Simulation summary

Crystal; Space group; System; Theory; Remark; Formation enthalpy [eV]
Zn3Mg4O7; C2/m, monoclinic; neutral vacant oxygen site (site 4 of 4), 56-atom supercell, elemental reference states; BLYP+D3; doubtful: it includes the strain energy of another functional's geometry; 5.9
GeSb2Se2Te2; R-3m; neutral Ge-on-Se antisite, 28-atom cell, from the pure elements; PBEsol; -; 0.9
ZrCo2Si2; I4/mmm, tetragonal; neutral vacant cobalt site, 25-atom supercell, elemental reference states; LDA; doubtful: it includes the strain energy of another functional's geometry; 1.7
InGaAl2O6; Cm; neutral O vacancy (next to 2 Al and 1 Ga), 30-atom cell, from the pure elements; MACE-MPA-0 (machine-learned potential); -; 5.1